Computed values

MgCeNi2P2 [P-3m1, #164] was studied in PBEsol+SOC, where its mean density of states in a window of roughly ±0.2 eV centred on E_F equals 0.807 states/eV per atom. Within r2SCAN meta-GGA, CoPtPdNi5 [P4/mmm, #123] (-0.5% axial strain in the [110] direction) is found to have a mean density of states in a window of roughly ±0.2 eV centred on E_F of 0.976 states/eV per atom, a spin polarisation of the electronic states near the Fermi level of -68.45 % and a highest spin magnetic moment among all atomic sites of 2.081 Bohr magnetons. Within HSE06 hybrid DFT, In3AlN2As2 [Pm, #6] is found to have a mean density of states in a window of roughly ±0.2 eV centred on E_F of 0.027 states/eV per atom. Within DFT (PBEsol), Ti2W2Co2NiPt [Cmmm, #65] (under biaxial strain of -0.5% in the (001) plane) is found to have a mean density of states in a window of roughly ±0.2 eV centred on E_F of 0.937 states/eV per atom, an energy difference ΔE with respect to the unstrained lattice of 0.629 meV per atom and a mean in-plane normal stress in the tension-positive convention of -1.401 GPa. BaAg2Pd [Cmcm, #63] (under biaxial strain of -0.8% in the (100) plane) was studied in SG4, where its mean density of states in a window of roughly ±0.2 eV centred on E_F equals 0.382 states/eV per atom, its energy difference ΔE with respect to the unstrained lattice equals 0.639 meV per atom and its mean in-plane normal stress in the tension-positive convention equals -0.395 GPa. Within HSE06 hybrid DFT, NiAs-type TiS is found to have a mean density of states in a window of roughly ±0.2 eV centred on E_F of 0.349 states/eV per atom and an average v_F of 3.254 10⁵ m/s. Within HSE06 hybrid DFT, LaPdSi2 [Cmcm, #63] (under biaxial strain of +2.25% in the (001) plane, other dimensions fixed) (remark: doubtful: the k-mesh, or the interpolation on it, may be too coarse) is found to have a mean density of states in a window of roughly ±0.2 eV centred on E_F of 0.355 states/eV per atom. Cd2WNbN4 [P-6m2, #187] (pressure: 10 GPa) was studied in DFT-LDA, where its mean density of states in a window of roughly ±0.2 eV centred on E_F equals 0.333 states/eV per atom. Hf3IrPdIn3 [P-6] (-2% biaxial strain in the (11-20) plane) was studied in BEEF-vdW, where its mean density of states in a window of roughly ±0.2 eV centred on E_F equals 0.446 states/eV per atom. Within LAK, Mo2ZnN [P63/mmc, #194] is found to have a mean density of states in a window of roughly ±0.2 eV centred on E_F of 0.349 states/eV per atom. Pt7In [Fm-3m, #225] was studied in HSE06 hybrid DFT (remark: doubtful), where its mean density of states in a window of roughly ±0.2 eV centred on E_F equals 0.853 states/eV per atom. Within WC, CuGeF6 [R-3] is found to have a mean density of states in a window of roughly ±0.2 eV centred on E_F of 0.590 states/eV per atom, a spin polarisation of the electronic states near the Fermi level of -100 % and a highest spin magnetic moment among all atomic sites of 0.737 Bohr magnetons. BaAu2Al2 [P4/nmm, #129] was studied in DFT (PBEsol), where its mean density of states in a window of roughly ±0.2 eV centred on E_F equals 0.597 states/eV per atom. Pt3Pd2Cu [P-3m1, #164] was studied in DFT-LDA, where its mean density of states in a window of roughly ±0.2 eV centred on E_F equals 1.469 states/eV per atom. TaRuCoGa [F-43m, #216] (under biaxial strain of -1% in the (111) plane) was studied in r2SCAN meta-GGA, where its mean density of states in a window of roughly ±0.2 eV centred on E_F equals 0.328 states/eV per atom, its average v_F equals 3.860 10⁵ m/s, its spin polarisation of the electronic states near the Fermi level equals 97.53 %, its highest spin magnetic moment among all atomic sites equals 1.128 Bohr magnetons, its orbital magnetic moment of the most magnetic element equals 0.044 Bohr magnetons and its energy difference ΔE with respect to the unstrained lattice equals 3.796 meV per atom. Within mBEEF, Ta3TiMo2Pt2 [I4mm] is found to have a mean density of states in a window of roughly ±0.2 eV centred on E_F of 0.703 states/eV per atom.